Simulation summary

At the harmonic transition-state theory on optB88-vdW//rev-vdW-DF2 level, the reaction Ir(acac)(CO)2* → Ir(CH3C(O)CC(CH3)O)(CO)2* + H* on Ir(211) precovered with 5.5 H per nm² (1.82 nm² cell, acac: acetylacetonate) (remark: the same calculation in rev-vdW-DF2 missed its lab check on clean surfaces' barriers; an adsorbed state may be short-lived; the barrier may be far too high, as the path may not begin at the reactant's lowest pose; may be too fast, as any rise to the separated fragments isn't counted) shows a log10 k_f(200 °C) in s⁻¹ of 6.9, a log10 k_f(300 °C) in s⁻¹ of 8.1 and a log10 k_f(400 °C) in s⁻¹ of 9.0.